Calculated properties

rhombohedral CuAlP₂S₆ in R3 was studied in r2SCAN, where its bulk modulus equals 28 GPa.
triclinic Ag₂HgSnTeSe₃ in P1 was studied in r2SCAN, where its bulk modulus equals 43 GPa.
Within r2SCAN, Pr3ScCo8Sb8 in P4/mmm is found to have a bulk modulus of 102 GPa.
monoclinic Mn₉FeCo₈Al₁₈ in C2/m was studied in PBEsol, where its bulk modulus equals 167 GPa.
monoclinic K₂UTeO₇ in P2₁/c was studied in r2SCAN+rVV10, where its bulk modulus equals 57 GPa.
Within r2SCAN, trigonal K₂Hf₃Se₆ in P3̄1m is found to have a bulk modulus of 42 GPa.
Within r2SCAN, orthorhombic MoMnB₂ in Pmmn is found to have a bulk modulus of 273 GPa.
tetragonal SrCu₂GeS₄ in I4̄2m was studied in r2SCAN, where its bulk modulus equals 61 GPa.
Within r2SCAN, orthorhombic Ca₃Au₃In in Cmcm is found to have a bulk modulus of 57 GPa.
tetragonal NiRh₂InB in P4/mmm was studied in r2SCAN, where its bulk modulus equals 205 GPa.
Within r2SCAN, tetragonal MgFeGaO₄ in P4₁22 is found to have a bulk modulus of 190 GPa.
tetragonal Ta₄W₃ in I4/mmm was studied in r2SCAN, where its bulk modulus equals 243 GPa.